First-principles data

a-InGaZnO4, O atom (bonded to 3 In; 3.34 Å from the defect) at interstitial H (charge +1; as a hydroxyl; nearest metals Ga at 2.5 Å, In at 2.7 Å, In at 2.8 Å, Ga at 3.1 Å and In at 3.1 Å) / LAK on r2SCAN geometries (remark: such values missed their lab check; a learned potential made the glass) / quadrupole coupling C_Q of ¹⁷O: 4.40 MHz